Calculated properties

| compound | symmetry | method | calculated energy gap [eV] |
|---|---|---|---|
| MgRuSn | P4/nmm | HSE06 | 0.00 |